Computed values

Formula  Symmetry  System  Theory  Remark  Result
isolated slab with 5 metal-atom layers built from bulk antipolar Pbca Hf₀.₅Zr₀.₅O₂ in the (211) orientation  -  indexed on a 10.0 × 5.2 × 5.1 Å cell, Hf and Zr in alternate planes, with 3 HF taken up on each face per 90 Å² cell  PBEsol on r2SCAN+rVV10 geometries  not checked against measurements  E_surf (mean of both faces, relative to the crystal and free HF at 0 K) 0.23 J/m2; relative energy ΔE taking the bulk m-phase (P21/c) and isolated HF at 0 K as zero 105.2 meV per cation; parent-crystal ΔE vs. bulk monoclinic (P21/c) 40.9 meV per cation; reaction energy per HF taken up by the bare film (negative if exothermic) -1.906 eV
O₄SiZr  I4₁/amd  Al_Si, charge 0, spin 1/2, about Cs symmetry, nucleus: Si with 4 O at 1.62 to 1.63 Å, 3.55 Å from the atom with the most spin, mean of 2 alike  PBEsol on HSE06 geometries  a lower, rearranged state exists; the isotropic part lacks core polarization  isotropic ²⁹Si hyperfine parameter A_iso 1.86 MHz; b(²⁹Si) (A∥ = a + 2b) -0.17 MHz
bare Mo(110)  -  gain peak (mostly the symmetric C-H stretch of CH3 bonded to Si) in the infrared difference spectrum (after less before, reacting groups only, field normal to the surface, 20 cm-1 line width) of the step SiHMe3 → SiMe3* + H*, 1.1 nm² cell  r2SCAN+rVV10  such values missed their lab check in r2SCAN+rVV10; the product may have lower forms  ω_harm 2994 1/cm
(0001) Al₀.₂₅Ga₀.₇₅N capped with Al₂O₃  -  Ga atom (bonded to 1 F at 1.83 Å and 3 N at 1.92 to 1.93 Å; bonded to the added F; 1.1 Å into the Al0.25Ga0.75N from the interface at the Ga face (0001) of Al0.25Ga0.75N) at a Ga dangling bond (backed by three N) with added F (charge 0; 0.2 Å into the Al0.25Ga0.75N from the interface at the Ga face (0001) of Al0.25Ga0.75N) in a stack  HSE06 ΔSCF  atoms' shifts narrowly missed their lab check; one small model of the interface; the glass has partly ordered  Ga 2p CLS vs. the mean BE in the defect-free Al₀.₂₅Ga₀.₇₅N interior 0.52 eV
N₂H₄ adsorbed on the (111) surface of Ir precovered with 2.5 Me-amd per nm²  -  1.61 nm² cell, Me-amd: N,N'-dimethylacetamidinate  rev-vdW-DF2  this method missed its lab check on clean surfaces  adsorption energy, with more negative values meaning stronger binding -1.28 eV
α-In₂Se₃-like monolayer Al₂O₃  -  in a form with sixfold metals and the middle anion centred (AbCaB), on its own relaxed lattice  r2SCAN meta-GGA  not checked against measurements  total-energy difference E − E(polar) -27.62 meV per 5-atom cell
perovskite BaTiO3 with 3 Nd for Ba and 3 Al for Ti in 8 formula units  -  one quasi-random cell, stress-free, space group P1, pseudocubic axes a ≤ b ≤ c, single domain at 0 K and fixed strain  DFT (PBEsol)  the same calculation in r2SCAN+rVV10 missed its lab check; a very soft mode makes the permittivity uncertain along one axis; functionals disagree over twofold along one direction; the cell is polar, so this may be a frozen ferroelectric's response  minimum eigenvalue of the total (electronic + ionic) dielectric tensor 61.1; intermediate principal static dielectric constant 111; max. principal static k-value 440
Li and Ti co-doped wurtzite AlN (2.08% and 4.17% of cation sites, respectively)  -  stress-free, one quasi-random Al45Ti2LiN48 cell  HSE06 on r2SCAN+rVV10 geometries  this method missed its lab check  calculated VBM–CBM gap (counting any defect levels) 3.71 eV
non-crystalline In-Zn oxide of metal composition In:Zn = 2:1  -  In atom (bonded to 4 O; to 5 O without the defect; 1.98 Å from the defect) at an O vacancy (charge 0; the missing O was bonded to 3 In; nearest metals In at 1.6 Å, In at 2.0 Å, In at 2.4 Å, Zn at 3.1 Å and In at 3.5 Å)  r2SCAN meta-GGA  not checked against measurements; a learned potential made the glass; with the core hole its sign may differ  initial-state In 1s core-level shift (CLS) from the mean In binding energy in the defect-free film 0.42 eV; change in the atom's initial-state In 1s binding energy on introducing the defect 0.71 eV
bare GaN(10-10)  -  band of the rock of CH3 bonded to Si (mixed with the antisymmetric Si-C stretch of CH3 bonded to Si; the 2nd highest in wavenumber of 3 such; one mode per cell) at the reacting site after the step SiMe3(NMe2) → SiMe3* + NMe2*, 1.0 nm² cell  r2SCAN+rVV10  not checked against measurements; the product may have lower forms  IR intensity per cell with the field normal to the surface 0.1 km/mol
non-crystalline In–Ga–Zn oxide with [In]:[Ga]:[Zn] = 1:3:2  -  Ga atom (bonded to 4 O; to 5 O without the defect; 2.31 Å from the defect) at an O vacancy (charge +2; the missing O was bonded to 3 Ga and 1 Zn; nearest metals Ga at 2.1 Å, Ga at 2.3 Å, Ga at 2.3 Å, Zn at 2.4 Å and Ga at 3.0 Å)  r2SCAN meta-GGA  not checked against measurements; a learned potential made the glass; without the cell's charged background, about 0.2 eV higher per unit of positive charge; with the core hole its sign may differ  initial-state Ga 1s core-level shift (CLS) from the mean Ga binding energy in the defect-free film 0.43 eV; change in the atom's initial-state Ga 1s binding energy on introducing the defect 0.43 eV
the transition state of the gas-phase protolysis PtF6 + CH3OH → Pt(CH3O)F5 + HF  -  triplet path, step 2 of 2  ωB97X-D3(BJ)  -  hydrogen–fluorine distance for the bond that the reaction forms 0.95 angstrom; Mayer bond order of the new H–F bond made by the reaction 0.89
non-crystalline In–Ga–Zn oxide with [In]:[Ga]:[Zn] = 1:2:1  -  O atom (bonded to 2 In, 1 Ga and 1 Zn at 1.89 to 2.32 Å), defect-free, quenched sample 7  HSE06 on r2SCAN geometries  such values missed their lab check; a learned potential made the glass  ¹⁷O quadrupolar coupling constant C_Q 2.88 MHz
non-crystalline In–Ga–Zn oxide with [In]:[Ga]:[Zn] = 2:3:1  -  O atom (bonded to 1 In, 1 Ga and 1 Zn; 3.18 Å from the defect) at interstitial H (charge -1; as a hydroxyl; nearest metals Ga at 2.3 Å, Ga at 2.3 Å, Ga at 2.7 Å, In at 2.8 Å and In at 2.9 Å)  LAK on r2SCAN geometries  such values missed their lab check; a learned potential made the glass; metals trap two of the electrons, and in HSE06 such forms are almost never as stable as charge +1  ¹⁷O quadrupolar coupling constant C_Q 4.56 MHz
amorphous Ga-Zn oxide (Ga:Zn = 1:5)  -  O atom (bonded to 3 Zn at 1.90 to 1.93 Å), defect-free, quenched sample 3  HSE06 on r2SCAN geometries  such values missed their lab check; a learned potential made the glass  ¹⁷O quadrupolar coupling constant C_Q 4.46 MHz
polar orthorhombic (Pca21) Hf₀.₅Zr₀.₅O₂ with Sc on 6.25% of the cation sites and H on 3.12% of the anion sites  -  stress-free, one quasi-random Hf15Zr15Sc2O62H2 cell  r2SCAN meta-GGA  not checked against measurements  lattice parameter a 5.255 angstrom; cell parameter b 5.047 angstrom; lattice constant c 5.081 angstrom